Computed values

crystal, space group, case, functional, remark, result
Sc5Ru4Ga intermetallic, P4/mmm, -, hybrid DFT (HSE06), -, DOS near E_F (about ±0.2 eV) 0.450 states/eV per atom
TaIr2Cu intermetallic, I4/mmm, "(100) surface, 7.9 Å film", hybrid DFT (HSE06), doubtful, DOS near E_F (about ±0.2 eV) 0.476 states/eV per atom
Y5Sn3 intermetallic, I4/mcm, "(100) surface, 11.9 Å film", DFT (LDA), -, DOS near E_F (about ±0.2 eV) 1.136 states/eV per atom
BaCaZn2Ge2, P-3m1, "(11-20) surface, 4.3 Å film", DFT (PBEsol), "doubtful: the average over energy may be far from the value at the Fermi level itself, and can even change the other way", DOS near E_F (about ±0.2 eV) 0.319 states/eV per atom
epsilon-Cu3Sn, Pmmn, "(001) surface, 4.8 Å film", DFT (r2SCAN), doubtful, DOS near E_F (about ±0.2 eV) 0.319 states/eV per atom
MgAu4CuAl2, R-3m, "(10-10) surface, 6.4 Å film", DFT (r2SCAN), "doubtful: the cells may differ in a second way, such as a distortion that only some of them made, so their differences needn't come from the stated change", DOS near E_F (about ±0.2 eV) 0.291 states/eV per atom
AuAg5Zn6 intermetallic, Cmmm, "(010) surface, 13.1 Å film", hybrid DFT (HSE06), -, DOS near E_F (about ±0.2 eV) 0.262 states/eV per atom
vanadium tin sulfide (VSnS4), Imma, "(110) surface, 7.4 Å film", DFT (LDA), -, DOS near E_F (about ±0.2 eV) 0.406 states/eV per atom; maximum spin magnetic moment on a single atom 1.251 μ_B